KY<sub>3</sub>Ag<sub>2</sub>Se<sub>6</sub> [C2/m, No. 12] by r2SCAN + SOC => spin splitting of the valence band 0.00 meV, valence-band linear Rashba/Dresselhaus spin-splitting coefficient 0.00 eV Å, conduction-band spin splitting 0.00 meV, CB spin-splitting coefficient α 0.00 eV Å
Y<sub>2</sub>Te<sub>4</sub>O<sub>11</sub> [C2/c, No. 15] by r2SCAN + SOC => spin splitting of the valence band 0.00 meV, valence-band linear Rashba/Dresselhaus spin-splitting coefficient 0.00 eV Å, conduction-band spin splitting 0.00 meV, CB spin-splitting coefficient α 0.00 eV Å
Na<sub>2</sub>Li<sub>2</sub>PdO<sub>4</sub> [C2/m, No. 12] by r2SCAN + SOC => spin splitting of the valence band 0.00 meV, valence-band linear Rashba/Dresselhaus spin-splitting coefficient 0.00 eV Å, conduction-band spin splitting 0.00 meV, CB spin-splitting coefficient α 0.00 eV Å
C13H11N3O5 [P21] by r2SCAN + SOC => spin splitting of the valence band 0.00 meV, conduction-band spin splitting 0.00 meV
TlZnP<sub>3</sub>O<sub>9</sub> [Pbcm, No. 57] by r2SCAN + SOC => spin splitting of the valence band 0.00 meV, valence-band linear Rashba/Dresselhaus spin-splitting coefficient 0.00 eV Å, conduction-band spin splitting 0.00 meV, CB spin-splitting coefficient α 0.00 eV Å
lithium zinc germanate [Pc, No. 7] by r2SCAN + SOC => spin splitting of the valence band 0.00 meV, conduction-band spin splitting 0.00 meV
K<sub>2</sub>PbCl<sub>4</sub>F<sub>2</sub> [C2/m, No. 12] by r2SCAN + SOC => spin splitting of the valence band 0.00 meV, valence-band linear Rashba/Dresselhaus spin-splitting coefficient 0.00 eV Å, conduction-band spin splitting 0.00 meV, CB spin-splitting coefficient α 0.00 eV Å
Sr<sub>3</sub>Lu<sub>2</sub>O<sub>6</sub> [I4/mmm, No. 139] by r2SCAN + SOC => spin splitting of the valence band 0.00 meV, valence-band linear Rashba/Dresselhaus spin-splitting coefficient 0.00 eV Å, conduction-band spin splitting 0.00 meV, CB spin-splitting coefficient α 0.00 eV Å
C<sub>8</sub>H<sub>12</sub>O<sub>4</sub> [P-1, No. 2] by r2SCAN + SOC => spin splitting of the valence band 0.00 meV, valence-band linear Rashba/Dresselhaus spin-splitting coefficient 0.00 eV Å, conduction-band spin splitting 0.00 meV, CB spin-splitting coefficient α 0.00 eV Å
C<sub>20</sub>H<sub>18</sub>O [P-1, No. 2] by r2SCAN + SOC => spin splitting of the valence band 0.00 meV, valence-band linear Rashba/Dresselhaus spin-splitting coefficient 0.00 eV Å, conduction-band spin splitting 0.00 meV, CB spin-splitting coefficient α 0.00 eV Å
NaPbBrF2 [P4mm] by r2SCAN + SOC => spin splitting of the valence band 170 meV, conduction-band spin splitting 8 meV, CB spin-splitting coefficient α 0.26 eV Å
Bi<sub>2</sub>ZnSnO<sub>6</sub> [P2<sub>1</sub>/c, No. 14] by r2SCAN + SOC => spin splitting of the valence band 0.00 meV, valence-band linear Rashba/Dresselhaus spin-splitting coefficient 0.00 eV Å, conduction-band spin splitting 0.00 meV, CB spin-splitting coefficient α 0.00 eV Å